Calculated properties

ZrNi2 (Fd-3m), r2SCAN structure
functional: LAK + Boltzmann transport with a constant mean free path
remark: not checked against measurements; the lattice has imaginary phonons at 295 K in one or more functionals
orbital contribution to the transverse MR ratio (3-axis avg., B·λ = 100 T·nm): 1.5 %
orbital contribution to the transverse MR ratio (3-axis avg., B·λ = 1000 T·nm): 48 %
longitudinal orbital MR (three-axis average, field × mean free path = 100 T nm): 1.0 %
longitudinal orbital MR (three-axis average, field × mean free path = 1000 T nm): 19 %